{"formula": "InSnSiSb", "sg": "Pc", "xc": "r²SCAN+rVV10", "ρ [g/cc]": 5.07, "signed distance to the hull of all other phases (positive above) [meV/atom]": 85, "cohesive energy [eV/atom]": 3.45, "DOS at the Fermi level [per eV per atom]": 0.02}
{"formula": "Cu₃LuO₄", "sg": "Pm-3n", "xc": "r²SCAN+U", "ρ [g/cc]": 8.25, "DOS at the Fermi level [per eV per atom]": 0.221}
{"formula": "Cr3PtN", "sg": "P-4m2", "xc": "r²SCAN", "ρ [g/cc]": 9.80, "signed distance to the hull of all other phases (positive above) [meV/atom]": 18, "cohesive energy [eV/atom]": 4.70, "DOS at the Fermi level [per eV per atom]": 0.74}
{"formula": "O₅RuTa", "sg": "P4/nmm", "xc": "r²SCAN+rVV10", "ρ [g/cc]": 5.97, "signed distance to the hull of all other phases (positive above) [meV/atom]": 326, "cohesive energy [eV/atom]": 5.96, "DOS at the Fermi level [per eV per atom]": 0.34}
{"formula": "Fe₃LuMoY", "sg": "P6₃mc", "xc": "r²SCAN", "ρ [g/cc]": 8.58, "signed distance to the hull of all other phases (positive above) [meV/atom]": 128, "cohesive energy [eV/atom]": 4.60, "DOS at the Fermi level [per eV per atom]": 1.03}
{"formula": "EuPtTe₅Ti", "sg": "Cmc2₁", "xc": "r²SCAN", "ρ [g/cc]": 7.46, "signed distance to the hull of all other phases (positive above) [meV/atom]": 122, "cohesive energy [eV/atom]": 3.83, "DOS at the Fermi level [per eV per atom]": 0.43}
{"formula": "RuSbTc₅", "sg": "P2₁/m", "xc": "r²SCAN", "ρ [g/cc]": 11.35, "signed distance to the hull of all other phases (positive above) [meV/atom]": 119, "cohesive energy [eV/atom]": 5.69, "DOS at the Fermi level [per eV per atom]": 1.03}
{"formula": "SrGa₂S₄ (strontium gallium sulfide)", "sg": "Cccm", "xc": "r²SCAN", "ρ [g/cc]": 3.53, "cohesive energy [eV/atom]": 4.12}
{"formula": "FeSeTe", "sg": "Pmn2₁", "xc": "r²SCAN", "ρ [g/cc]": 6.51, "signed distance to the hull of all other phases (positive above) [meV/atom]": 114, "cohesive energy [eV/atom]": 3.32, "DOS at the Fermi level [per eV per atom]": 0.31}
{"formula": "Ga₃La₃Th₄", "sg": "P4/mbm", "xc": "r²SCAN", "ρ [g/cc]": 8.61, "signed distance to the hull of all other phases (positive above) [meV/atom]": 117, "cohesive energy [eV/atom]": 4.71, "DOS at the Fermi level [per eV per atom]": 1.13}
{"formula": "NO₄Ta₃", "sg": "P2₁/m", "xc": "r²SCAN", "ρ [g/cc]": 11.55, "signed distance to the hull of all other phases (positive above) [meV/atom]": 73, "cohesive energy [eV/atom]": 7.45}
{"formula": "BeSiN₂ (beryllium silicon nitride)", "sg": "P-4m2", "xc": "r²SCAN", "ρ [g/cc]": 3.27, "signed distance to the hull of all other phases (positive above) [meV/atom]": 9, "cohesive energy [eV/atom]": 5.90, "lab value": "BeSiN2 (wurtzite, P63mc): density 3.24 g/cm³ (X-ray density)"}
{"formula": "GdIn3O6", "sg": "I212121", "xc": "r²SCAN", "ρ [g/cc]": 7.21, "signed distance to the hull of all other phases (positive above) [meV/atom]": 38, "cohesive energy [eV/atom]": 5.11}
{"formula": "Cu₁₃Ni₃", "sg": "Amm2", "xc": "r²SCAN", "ρ [g/cc]": 9.28, "signed distance to the hull of all other phases (positive above) [meV/atom]": 27, "cohesive energy [eV/atom]": 4.00, "DOS at the Fermi level [per eV per atom]": 0.45}
{"formula": "Al2S3", "sg": "R3m", "case": "no spin", "xc": "r²SCAN+rVV10", "ρ [g/cc]": 2.56, "cohesive energy [eV/atom]": 4.58, "lab value": "Al2S3 (P61): cohesive energy 4.59 eV per atom (heats of formation); Al2S3 (wurtzite, P63mc): density 2.55 g/cm³"}
{"formula": "AgB₃Zr₂", "sg": "R-3m", "xc": "r²SCAN", "ρ [g/cc]": 7.02, "signed distance to the hull of all other phases (positive above) [meV/atom]": 45, "cohesive energy [eV/atom]": 6.24, "DOS at the Fermi level [per eV per atom]": 0.31}
{"formula": "NaSrGeRuO6", "sg": "P4/nmm", "xc": "r²SCAN", "ρ [g/cc]": 5.67, "signed distance to the hull of all other phases (positive above) [meV/atom]": 98, "cohesive energy [eV/atom]": 4.88}
{"formula": "Mg₅O₈V₃", "sg": "Amm2", "xc": "r²SCAN+U", "ρ [g/cc]": 4.35, "signed distance to the hull of all other phases (positive above) [meV/atom]": 7}
{"formula": "CP₂V₄", "sg": "P-62m", "xc": "r²SCAN", "ρ [g/cc]": 5.63, "signed distance to the hull of all other phases (positive above) [meV/atom]": -5, "cohesive energy [eV/atom]": 5.58, "DOS at the Fermi level [per eV per atom]": 0.71}
{"formula": "Al₃O₆W", "sg": "R32", "xc": "r²SCAN", "ρ [g/cc]": 6.50, "signed distance to the hull of all other phases (positive above) [meV/atom]": 226, "cohesive energy [eV/atom]": 6.31}
{"formula": "Fe₂Mg₂Se₅", "sg": "Pca2₁", "xc": "r²SCAN+rVV10", "ρ [g/cc]": 5.34, "signed distance to the hull of all other phases (positive above) [meV/atom]": 99, "cohesive energy [eV/atom]": 3.76}
{"formula": "tetragonal niobium oxide phosphate", "xc": "r²SCAN", "ρ [g/cc]": 4.00, "signed distance to the hull of all other phases (positive above) [meV/atom]": -37, "cohesive energy [eV/atom]": 6.12}
{"formula": "Mg2(SO4)S", "sg": "I-42d", "xc": "r²SCAN+rVV10", "ρ [g/cc]": 2.26, "signed distance to the hull of all other phases (positive above) [meV/atom]": 158, "cohesive energy [eV/atom]": 4.59}
{"formula": "BiCuNi₂O₆", "sg": "Ibca", "xc": "r²SCAN+U+rVV10", "ρ [g/cc]": 7.31, "signed distance to the hull of all other phases (positive above) [meV/atom]": 76, "DOS at the Fermi level [per eV per atom]": 0.16}